DFT results

| Compound | Space group | System | Method | Electron affinity [eV] |
|---|---|---|---|---|
| potassium pentafluoroantimonate(III) | Cmcm | (130) surface plane, terminated by 2 F, with KSb beneath, from the bulk band edges | r2SCAN | 1.05 |
| BaGa4O7 | P63/m | (10-11) surface plane, terminated by half a layer of O, with Ba (out of BaO2), 2 O (out of BaO2), Ga, Ga, O, half a layer of O and Ga beneath, from the bulk band edges | r2SCAN | 3.04 |